Simulation summary

crystal & space group & case & method & ΔEf [eV] \\
\hline
Ta₂NbRh₉ & P4/mmm, No. 123 & V_{Nb}⁰, niobium chemical potential at its upper limit & r2SCAN & 4.32 \\
Ag₂HgGeS₄ & Pc, No. 7 & V_{Hg}⁰, mercury chemical potential at its upper limit & r2SCAN & 1.94 \\
Ba3NiO4 & R-3 & neutral Ni vacancy, Ni-rich & r²SCAN+U & 3.13 \\
defect chalcopyrite zinc gallium telluride & - & V_{Te}⁰, tellurium chemical potential at its upper limit & r²SCAN+rVV10 & 2.41 \\
CaTi4O8 & P-1 & neutral O vacancy, site 2i at 0.32 0.19 0.31, O-rich & r²SCAN+U & 6.12 \\
Ca3SbO6 & R-3 & neutral Ca vacancy, Ca-rich & r2SCAN & 7.15 \\
YPd₂Ga & Pnma, No. 62 & V_{Pd}⁰, palladium chemical potential at its upper limit & r2SCAN & 1.95 \\
orthorhombic LaTiO3 & Pnma & neutral O vacancy, site 4c at 0.49 0.25 0.58, O-rich & r²SCAN+U & 6.52 \\
SrPdIn₂ & Cmcm, No. 63 & V_{In}⁰, indium chemical potential at its upper limit & r2SCAN & 1.52 \\
InGeS₃ & P3̄1m, No. 162 & V_{S}⁰, sulfur chemical potential at its upper limit & r²SCAN+rVV10 & 1.69 \\
FeCo₃Al₄ & P4/mmm, No. 123 & V_{Fe}⁰, iron chemical potential at its upper limit & r2SCAN & 0.90 \\
YFe2Ge2 & I4/mmm & neutral Y vacancy, Y-rich & r2SCAN & 4.26 \\
hexagonal Mn₅Si₃ & - & V_{Si}⁰, silicon chemical potential at its upper limit & r2SCAN & 2.72 \\
CsSn₂Cl₅ & I4/mcm, No. 140 & V_{Cs}⁰, cesium chemical potential at its upper limit & r²SCAN+rVV10 & 5.51 \\
BaSr3In & P21/c & neutral In vacancy, In-rich & r2SCAN & 1.58 \\
CeHf₇O₁₆ & P1, No. 1 & V_{Ce}⁰, cerium chemical potential at its upper limit & r2SCAN & 14.85 \\